r²SCAN ΔSCF on r²SCAN+rVV10 geometries predicts that a Cl atom (bonded to Ti, and to Co of the surface; one of 2 alike) of intact adsorbed TiCl4 on bare (0001)-oriented cobalt surface (coverage 1.19 × 10¹⁴ cm⁻²) (remark: its lab check passed, but had no case like this) has a Cl 2p3/2 BE (vs. EF, one-point calibration to experiment) of 198.36 eV.
HSE gives an O vacancy near the interface of orthorhombic HfO2(100) on amorphous Al2O3 (0.1 Å into the amorphous Al2O3 from interface 2, at a site bonded to 2 Al + 2 Hf) (remark: one site in one model; a lower structure may be missing; this method missed its lab check) a U_eff = E(q+1) + E(q−1) − 2E(q) at q = +1 of -0.32 eV.
HSE06 ΔSCF on r²SCAN+rVV10 geometries predicts that an O atom (bonded to H and C, and to La of the surface; donating an H bond to O) of intact adsorbed acetylacetone (enol) on hexagonal La2O3 with a bare (0001) surface (coverage 0.83 × 10¹⁴ cm⁻²) (remark: its lab check passed, but had no case like this; at best metastable, as a reacted form is lower; a little less sure, as it converged slowly) has an O 1s BE (vs. E_vac of the adsorbate-free surface, one-point calibration to experiment) of 536.72 eV.
r²SCAN gives an O atom (bonded to 2 In, 1 Ga and 1 Zn; 3.02 Å from the defect) at an O vacancy holding one H (charge -1; as H on metal; the missing O was bonded to 1 In, 1 Ga and 1 Zn; nearest metals Ga at 1.8 Å, Zn at 2.5 Å, In at 2.6 Å, Zn at 3.0 Å and In at 3.5 Å) in amorphous multicomponent oxide with In, Ga and Zn cations in a mole ratio of 4:2:3 (remark: such values missed their lab check; a learned potential made the glass; it may ionize in a larger cell; metals trap two of the electrons, and in HSE06 such forms are almost never as stable as charge +1) a NQCC C_Q for ¹⁷O of 2.79 MHz and a quadrupolar asymmetry parameter ηQ of 0.31.
PBEsol ΔSCF on r²SCAN+rVV10 geometries gives a C atom (bonded to H, N and C; one of 2 alike) of intact adsorbed pyridine on OH-terminated α-Al2O3(1-102) with terminal and bridging OH densities of 4.1 and 4.1 nm⁻², respectively (coverage 0.82 × 10¹⁴ cm⁻²) a C 1s BE (vs. E_vac of the adsorbate-free surface, one-point calibration to experiment) of 290.67 eV.
HSE06 on r²SCAN geometries predicts that an O atom (of a hydroxyl; neighbours Zn at 1.98 Å (which has 4 O), In at 2.17 Å (6 O); H at 0.968 Å; 0.97 Å from the defect) at interstitial H (charge -1; as a hydroxyl; nearest metals Zn at 2.4 Å, In at 2.7 Å, In at 3.1 Å, Ga at 3.1 Å and Ga at 3.2 Å) in amorphous multicomponent oxide with In, Ga and Zn cations in a mole ratio of 4:1:1 (remark: such values missed their lab check; a learned potential made the glass; it may ionize in a larger cell; metals trap two of the electrons, and in HSE06 such forms are almost never as stable as charge +1; includes a lasting rearrangement of the glass; the sign means little, as η is near 1) has a NQCC C_Q for ¹⁷O of -6.54 MHz and a quadrupolar asymmetry parameter ηQ of 0.91.
LAK on r²SCAN geometries gives BAs (F-43m) with C on 6.25% of the As sites (2.3×10²¹ cm⁻³) (periodic array of neutral dopants, at the undoped r2SCAN lattice, no spin-orbit coupling) (remark: not checked against measurements) a number of free holes per dopant atom of 1.
r²SCAN+rVV10 predicts that the band of the O-H stretch of hydrogen-bonded OH bonded to Al, Ga and In (one mode per cell) at the reacting site after the step O-H* + O-AlMe2* → (O)2AlMe* + CH4 (earlier: AlMe3 monomer binds at O-H and loses Me as CH4) on a-InGaZnO4 with 6.9 surface OH sites per nm² (A_cell = 1.2 nm²) (remark: not checked against measurements; one small patch, and a learned potential made the glass; noisy force constants; the product may have lower forms) has an infrared intensity per cell for polarization perpendicular to the surface of 0.0 km/mol.
r²SCAN+rVV10 predicts that the band of the Mo-Cl stretch of Cl bonded to Mo (one mode per cell) at the reacting site before the step O-H* + (O)2MoCl3* → (O)3MoCl2* + HCl (earlier: MoCl5 binds at O-H and loses Cl as HCl, then the grafted group loses Cl as HCl to another O-H) on amorphous SiO2 with 4.1 OH per nm² (1.5 nm² cell) (remark: one small patch, and a learned potential made the glass; noisy force constants) has a longitudinal interatomic force constant (Cartesian IFC) of the bond of 15.7 eV/Å².
DD-PBE0 on HSE06 geometries predicts that the Be-P pair (Be_i–P_N) in hexagonal gallium mononitride (charge +1, spin 1/2, about Cs symmetry, nucleus: Ga with 3 N at 1.92 Å and 1 P at 2.24 Å, 4.3 Å from the atom with the most spin) (remark: this charge is never the stable one; the isotropic part lacks core polarization) has an A_iso(⁶⁹Ga) of 182 MHz and a b(⁶⁹Ga) (axial hf term, A∥ = a + 2b) of 7.57 MHz.
r²SCAN+rVV10 predicts that the band of the Zn-C stretch of CH2 bonded to C and Zn (one mode per cell) at the reacting site after the step ZnEt2 → ZnEt* + Et* on Rh(111) with no preadsorbed species (A_cell = 1.0 nm²) (remark: such values missed their lab check in r2SCAN+rVV10; the product may have lower forms) has an ω_harm of 513 cm-1 and a harmonic wavenumber after deuteration (H → D) of 471 cm-1.
r²SCAN gives C on O's site next to S on O's site in monoclinic HfO2 (P21/c) (charge +2, on the O site with 3 Hf at 2.04 to 2.14 Å) (remark: such values missed their lab check, which had only other elements; the frozen core may make Hf's shifts 10 to 20% too large) an initial-state Hf 4f core-level shift ΔEB with respect to the perfect crystal for the atom at 2.1 Å from the defect centre of -0.18 eV, an initial-state Hf 4f core-level shift ΔEB with respect to the perfect crystal for the atom at 2.5 Å from the defect centre of 0.81 eV, an initial-state Hf 4f ΔBE referenced to the defect-free host (1 atom, distance to defect center 3.1 Å, algebraic minimum over 2 nonequivalent sites at that distance) of 0.15 eV, an initial-state Hf 4f core-level binding energy shift relative to the pristine crystal for an atom 3.1 Å from the defect center (higher value of 2 inequivalent site types at that distance) of 0.65 eV, an initial-state Hf 4f core-level shift ΔEB with respect to the perfect crystal for the atom at 3.4 Å from the defect centre of 0.42 eV and an initial-state Hf 4f core-level shift ΔEB with respect to the perfect crystal for the atom at 3.7 Å from the defect centre of 0.67 eV.
HSE06 ΔSCF on r²SCAN+rVV10 geometries predicts that a surface Y atom (bonded to 5 O, and to O of the adsorbate; 1.0 Å below the adsorbate-free surface's top heavy atom; one of 3 alike) beside reacted HCOOH (split into CHO2 (on Y) and H (on O)) on C-type (bixbyite) Y2O3(111) without adsorbates (coverage 0.52 × 10¹⁴ cm⁻²) (remark: its lab check passed, but had no case like this; other products may be lower; less sure for a transition metal in a compound) has an Y 3d5/2 binding energy shift relative to the substrate peak of 0.32 eV.
optB88-vdW//rev-vdW-DF2 gives H2 adsorbed on Ir(211) already carrying 14.6 F adatoms per square nanometre (lateral cell area: 1.09 nm²) (remark: the same calculation in rev-vdW-DF2 missed its lab check on clean surfaces; an adsorbed state may be short-lived; it may split as it lands; the layer has a lower arrangement that the search missed) a coverage-induced change in adsorption energy from the clean surface (positive if weaker) of -0.02 eV.
LAK on r²SCAN geometries gives an O atom (bonded to 3 Ga at 1.85 to 1.92 Å) (the lower in coupling of 2 such) in amorphous Ga2O3 (defect-free, quenched sample 6) (remark: such values missed their lab check; a learned potential made the glass) a NQCC C_Q for ¹⁷O of 5.11 MHz.
r²SCAN + one-dimensional multiphonon theory with HSE06 coupling gives Os on Cd's site in zinc-blende CdTe (F-43m) (net spin 0 μB at charge +2 and 1 μB at charge +1) (remark: from an extrapolated curve; other routes probably dominate; such values missed their lab check badly, and real capture can be far faster) an electron capture cross-section σn at room temperature via direct multiphonon emission, defect charge q = +2 before capture of 3.4e-22 cm².
r²SCAN gives B diffusion along the Σ7 (321)[-111] symmetric tilt grain boundary in bcc Mo (remark: this method missed its lab check) a boron interstitial migration energy in the [-111] direction of 0.78 eV and a boron interstitial migration energy in the [1-45] direction of 3.50 eV.
HSE06 on r²SCAN+rVV10 geometries gives an isolated slab with 8 metal-atom layers built from bulk P42/nmc Hf0.5Zr0.5O2 in the (100) orientation (indexed with a 3.6 × 3.6 × 5.2 Å unit cell, Hf and Zr alternating plane by plane, on every face 1 × (3 O substituted by 2 N) per 37 Å² cell) (remark: not checked against measurements) a polymorph energy of the bulk from which the slab was cut, measured from the monoclinic (P21/c) bulk of 124.3 meV per cation.
harmonic transition-state theory on rev-vdW-DF2 predicts that the reaction Al(hfac)Cl* → AlCl* + hfac* on Al/Cu-terminated θ-CuAl2(101) (hfac: hexafluoroacetylacetonate) (remark: this method missed its lab check on barriers; the saddle has no imaginary mode on a rigid slab) has a 200 °C forward rate constant, log10(k/s⁻¹) of -1.7, a 300 °C forward rate constant, log10(k/s⁻¹) of 1.0 and a 400 °C forward rate constant, log10(k/s⁻¹) of 2.8.
HISS gives a germanium vacancy close to the interface between SiO2 and Si0.5Ge0.5(001) strained to the Si lattice constant (depth 2.0 Å into Si0.5Ge0.5 measured from interface 2, site with 1 Ge and 3 Si bonding partners, Fermi energy at the Si0.5Ge0.5 VBM, μ_Ge referenced to Ge) (remark: one site in one model; a nearby site is lower; a lower state of another sort isn't counted; the defect moves or rebonds away from this site; includes a wider rearrangement of the stack; not checked against measurements) a formation energy (q = -2) of 4.97 eV.
r²SCAN+rVV10 gives the band of the Si-O stretch of O bonded to Si and two Zr (mixed with the skeletal bend at Si bonded to three C and O; one mode per cell) at the reacting site after the step SiMe3(NMe2) → SiMe3* + NMe2* on bare monoclinic ZrO2(-111) (1.3 nm² cell) (remark: not checked against measurements; the product may have lower forms) an infrared intensity per cell for polarization perpendicular to the surface of 190 km/mol.
r²SCAN molecular dynamics gives the recoil ejection of SiF from the surface of Si(111), with one Cl on each top Si atom, then modified (Cl replaced by F: 5.2 per nm²) (kick along the outward normal to the group SiF as a whole, which has 3 Si-Si bonds to the surface and whose Si lies 2.06 Å below the highest atom, 1.15 nm² cell at 0 K) (remark: this method missed its lab check on differences between elements' cohesive energies; the threshold for a recoil of one of its atoms alone could be quite different) a minimum recoil kinetic energy needed to escape the surface of 7.34 eV and a threshold recoil energy normalized to the frozen-atom removal energy of 1.20.
r²SCAN+rVV10 predicts that the reaction Sn-O + H2 → Sn-H + H-O of one molecule with one Sn-O bond in vitreous SnO2 (at one 1.93 Å bond picked for a low transition state and for a low product, with the attacked Sn bonded to 5 O, and the leaving O to 2 Sn at an angle of 128° to the bond, in the product) (remark: a learned potential made the glass; reducing the cations instead may be far more favourable; the attacked bond doesn't fully break) has a Bader effective charge of the Sn being attacked of 2.35 e, a partial charge (Bader) on the leaving O of -1.31 e, an atoms-in-molecules (AIM) net charge of the molecule's attacking hydrogen of -0.29 e and a q_Bader(transferred H) of 0.66 e.
PBEsol with spin-orbit coupling predicts that an α-In2Se3-type monolayer of Ga2SeTe2 (Te-Ga-Se-Ga-Te from the bottom) (relaxed from a polar start, fourfold metal below and sixfold above) (remark: not checked against measurements; another form is lower than the polar one) has an E_VBM(Γ) − E_vac (top side) of -5.101 eV and a conduction band minimum (CBM) relative to the top-side vacuum level, at 0.96 of the way from Γ to M of -4.801 eV.